First-principles data

Compound & Symmetry & Functional & Result \\
\hline
BaLa5Zn4 & P4/mmm & r2SCAN & magnetic moment on the barium atom 0.19 μB \\
Ba8Ga2Ge & C2/m & r2SCAN & shear modulus 7.7 GPa; Young's modulus E 19.4 GPa; Poisson's ratio ν 0.27; mass per unit volume 4.58 g/cc; K 12.6 GPa; universal anisotropy index (5G_V/G_R + K_V/K_R − 6) 1.8 \\
Nb2Cr4Si3C3 & C2/c & r2SCAN & Bader partial charge averaged over Nb sites 1.44 e; Bader partial charge averaged over Cr sites 0.91 e; Bader partial charge averaged over Si sites -0.59 e; Bader partial charge averaged over C sites -1.58 e \\
Sr2Ni3PtSb4 & P-4m2, tetragonal & r2SCAN & mean Bader atomic volume of strontium 18.4 Å3; mean Bader atomic volume of nickel 16.3 Å3; mean Bader atomic volume of platinum 24.5 Å3; mean Bader atomic volume of antimony 25.6 Å3 \\
Rh2Cu2Zn3 & R-3m, rhombohedral & r2SCAN & imaginary part of the interband dielectric function at 3 eV 9.8; imaginary part of the interband dielectric function at 5 eV 7.2 \\
KBiMnBr6 & P-31c, trigonal & r²SCAN+U+rVV10 & distance to the convex hull 21 meV atom⁻¹; mass per unit volume 4.23 g/cc; formation energy E_f calculated with spin–orbit coupling (SOC) -1.179 eV atom⁻¹ \\
SrSiS3 & C2/m & r2SCAN & electron effective mass m_n* (density of states) 1.6 m_e; N_c at 300 K 5.2e+19 per cm³; ΔE to next CB 0.15 eV; effective hole mass 1.4 m_e; hole DOS effective mass 1.7 m_e; effective DOS N_v (T = 300 K) 5.7e+19 per cm³ \\
CuZn13 & C2/m, monoclinic & r2SCAN & bulk modulus K 94 GPa \\
Ca11Si4O18S & I4/mmm, tetragonal & r2SCAN & c-axis hole mass m_h,c 0.51 m_e \\
Hf2PdAl2 & P4/mbm, tetragonal & r2SCAN & Hf-5d N(E_F) per eV per Hf atom 0.51; Pd-4d N(E_F) per eV per Pd atom 0.097; Al-3p N(E_F) per eV per Al atom 0.22 \\
BaCaIn2Cl6 & R3 & r²SCAN+rVV10 & volume per atom 31 Å³/atom \\
Rb2NbSBr5 & I4mm, tetragonal & r²SCAN+rVV10 shifted to the HSE06 gap & refractive index at 589 nm (E ⊥ c) 2.24; refractive index along the c axis at 589 nm 2.31 \\